Cr3Si2O7 (P-3m1)
functional: r²SCAN+U
volume per atom: 15 Å³ per atom

CsPaSe3 (Cmcm)
functional: r²SCAN+rVV10
computed energy band gap: 1.4 eV

La2Ni17 (R-3m)
functional: DFT-r2SCAN
largest local moment: 0.66 Bohr magnetons
spontaneous magnetization: 0.42 T
magnitude of the spin polarisation P at the Fermi energy: 69 %
lowest energy among non-FM spin configurations, referenced to FM: 36 meV per magnetic atom

Mn2Pd5Ge (P4/mmm)
functional: DFT-PBE
largest local moment: 4.02 Bohr magnetons
spontaneous magnetization: 0.02 T
magnitude of the spin polarisation P at the Fermi energy: 20 %
lowest energy among non-FM spin configurations, referenced to FM: -61 meV per magnetic atom